Simulation summary

According to r²SCAN+rVV10 with HSE06 band edges, a film of Ir2P(111) on NaHF2(01-12) (remark: this method failed a lab check: a barrier's change between two metals on one substrate) has an electron barrier height of 3.91 eV and a hole barrier height of 5.50 eV.

According to r²SCAN+rVV10, BaTe2(100) grown on BaAu2P4(111) has an interface separation energy of 1.00 J/m2 and a minimum atom–atom distance between film and substrate of 2.56 angstrom.

According to r²SCAN+rVV10, Ag(111) grown on KAgO(110), lattice match 2 has a minimum atom–atom distance between film and substrate of 2.69 angstrom and an interfacial dipole energy of 2.21 eV.

According to r²SCAN+rVV10 with HSE06 band edges, a Ca3BiN(110)/ScAlN2(010) [wurtzite (10-10)] junction, lattice match 2 has a band offset VBM(film) − VBM(substrate) of 2.56 eV and a band offset CBM(film) − CBM(substrate) of -0.937 eV.

According to r²SCAN+rVV10, BaAu2O4(100) grown on CdO(100) has an interface separation energy of 1.11 J/m2 and a minimum atom–atom distance between film and substrate of 2.03 angstrom.

According to r²SCAN+rVV10, MgAu(100) grown on triclinic HfZrO4(001) [baddeleyite (001)] has a minimum atom–atom distance between film and substrate of 1.97 angstrom and an interfacial dipole energy of -0.248 eV.

At the r²SCAN+rVV10 level, Im-3m Cr(110) on P21/m HfS3(001) shows a minimum atom–atom distance between film and substrate of 2.30 angstrom and an interfacial dipole energy of 0.0704 eV.

At the r²SCAN+rVV10 with HSE06 band edges level, a Li2PdO2(001)/Si(111) junction, lattice match 4 shows a band offset VBM(film) − VBM(substrate) of -1.02 eV and a band offset CBM(film) − CBM(substrate) of 1.11 eV.